{"formula": "am-InGaZnO4", "case": "O atom (neighbours Ga at 1.95 Å (which has 5 O), Zn at 2.06 Å (4 O), In at 2.12 Å (5 O), In at 2.29 Å (5 O); 1.58 Å from the defect) at an O vacancy (charge +2; the missing O was bonded to 1 In, 1 Ga and 2 Zn; nearest metals Ga at 2.0 Å, Zn at 2.1 Å, Zn at 2.2 Å, In at 2.4 Å and Ga at 3.5 Å)", "xc": "LAK on r2SCAN geometries", "remark": "such values missed their lab check; a learned potential made the glass", "nuclear quadrupole coupling constant C_Q of ¹⁷O [MHz]": -2.84, "EFG tensor asymmetry": 0.56}